DFT results

WC run on L10 NiFe in No. 123, strained +5.4% in shear between [110] and [001] finished: density of electronic states g(E) within roughly 0.2 eV on either side of the Fermi level = 0.655 states/eV per atom, avg. Fermi velocity vF = 4.469 10⁵ m/s, spin polarization near EF = -28.36 %, max. atomic spin moment ms = 2.517 μ_B, energy difference ΔE with respect to the unstrained lattice = 14.31 meV atom⁻¹, shearing stress = 7.650 GPa [lab value: unstrained Fe0.5Ni0.5 (alloy, Fm-3m): ordered moment = 2.54 μB (single crystal, for Fe, 300 K, disordered, neutron scattering)]
LDA run on hexagonal TaAl in No. 187 finished: density of electronic states g(E) within roughly 0.2 eV on either side of the Fermi level = 0.520 states/eV per atom, avg. Fermi velocity vF = 5.638 10⁵ m/s
SCAN run on CoSi in Fm-3m finished: density of electronic states g(E) within roughly 0.2 eV on either side of the Fermi level = 0.627 states/eV per atom, avg. Fermi velocity vF = 5.110 10⁵ m/s
PBEsol run on BaTaO3 in Pm-3m, -1% biaxial strain in the (111) plane finished: density of electronic states g(E) within roughly 0.2 eV on either side of the Fermi level = 0.225 states/eV per atom, energy difference ΔE with respect to the unstrained lattice = 2.822 meV atom⁻¹, mean biaxial stress (tension positive) = -3.059 GPa
PBEsol run on trigonal TiVCN in No. 156 finished: density of electronic states g(E) within roughly 0.2 eV on either side of the Fermi level = 0.812 states/eV per atom, avg. Fermi velocity vF = 2.147 10⁵ m/s, spin polarization near EF = 14.55 %, max. atomic spin moment ms = 0.220 μ_B
r2SCAN run on trigonal PdCuIn in No. 156 finished: density of electronic states g(E) within roughly 0.2 eV on either side of the Fermi level = 0.343 states/eV per atom, avg. Fermi velocity vF = 8.861 10⁵ m/s
r2SCAN run on monoclinic Pt5RuGe2Si in No. 6 finished: density of electronic states g(E) within roughly 0.2 eV on either side of the Fermi level = 0.507 states/eV per atom
revPBE run on VRu5Co4 in P4/mmm finished: density of electronic states g(E) within roughly 0.2 eV on either side of the Fermi level = 1.300 states/eV per atom, spin polarization near EF = -29.89 %, max. atomic spin moment ms = 1.466 μ_B